r2SCAN with HSE06 band edges run on 6H-SiC(0001̄) covered by In (remark: this method failed its lab check) finished: electron barrier = 2.35 eV, hole barrier = 0.56 eV; vs experiment: In on SiC (6H): Schottky barrier for electrons = 0.84 eV (300 K, n-type, I-V)
r2SCAN run on crystalline Cu₃Ni/amorphous ZrO₂ interface, with 2 interfacial O atoms per nm² (remark: a learned potential made the glass) finished: work function of the parted electrode = 5.816 eV, unrelaxed work of separation = 2.224 J/m²
r2SCAN with HSE06 band edges run on α-FeSi2 on AlGaAs2(001) (remark: this method failed a lab check: a barrier's change between two contacts on one III–V crystal; this method failed a lab check: a barrier's change between two nitrides or other such compounds on Si or Ge) finished: electron barrier = 1.05 eV, hole barrier = 0.69 eV
r2SCAN run on amorphous B₂Hf₂O₇/InP (remark: a learned potential made the glass; this method failed its lab check) finished: insulator density = 5.603 g/cm³, insulator's optical permittivity = 3.046